DFT results

1. CaPbSn2Te4 in P2/m, No. 10: HSE06 (remark: doubtful) harmonic average of the effective mass of holes over crystal directions 0.090 m0
2. VCr3S6 in R-3, No. 148: HSE06 (remark: not the ground state) maximum site-projected spin moment 3.078 μB
3. MnTiF6 in R-3: r2SCAN cell parameter a 5.260 angstrom, lattice parameter c 13.82 angstrom, volumetric mass density 3.263 g/cm^3, average nearest-neighbor distance 1.902 angstrom; vs lab value: MnTiF6 (VF3 type, R-3c): density 3.09 g/cm³ (powder, X-ray density)
4. Mo2AuC in P63/mmc, No. 194, same cell size and shape as Nb2AuC: LDA electronic density of states near the Fermi level (within about 0.2 eV) 0.672 states/eV per atom
5. BaSrPdZn in R3m, No. 160, same cell size and shape as BaSrPdAl: rev-vdW-DF2 (remark: doubtful) mean Fermi speed 3.078 10⁵ m/s
6. GaAl2N3 in I-4m2, -1.5% uniaxial strain along [001]: PET-OMat-S+D3(BJ) (machine-learned potential) strain energy per atom 1.394 meV per atom, uniaxial stress (tension positive) -2.769 GPa
7. PdAuAgIn2 in P3m1, No. 156: HSE06 electronic density of states near the Fermi level (within about 0.2 eV) 0.334 states/eV per atom
8. Ir5Pt in P4/mmm: LDA electronic density of states near the Fermi level (within about 0.2 eV) 0.970 states/eV per atom
9. ZnO2 in Pa-3, +3% biaxial strain in the (001) plane, other dimensions held: r2SCAN (remark: without LO-TO splitting) highest optical phonon frequency at Γ 852 cm-1
10. Ti6Ga2P in P-62m, No. 189: MS-PBEl formation energy per atom -0.69 eV per atom
11. InSiTe2S in C2, No. 5: r2SCAN+D3(BJ)-ATM calculated energy gap 0.88 eV
12. MgRhZn in Amm2, No. 38, (100) plane strained biaxially by +1%: rev-vdW-DF2 electronic density of states near the Fermi level (within about 0.2 eV) 0.259 states/eV per atom
13. Sc8In in I4/mmm, No. 139: rev-vdW-DF2 calculated energy gap 0.00 eV
14. CsZn2BO3Cl2 in R32, No. 155, -1.5% biaxial (0001) strain at constant perpendicular cell length: SevenNet-0 (machine-learned potential) (remark: without LO-TO splitting) highest optical phonon frequency at Γ 1236 cm-1
15. MgMoAu2 in P4/mmm, No. 123: TM formation energy per atom -0.05 eV per atom
16. BaNa2Y in P4/mmm, No. 123: PBEsol (remark: without LO-TO splitting) highest optical phonon frequency at Γ 147 cm-1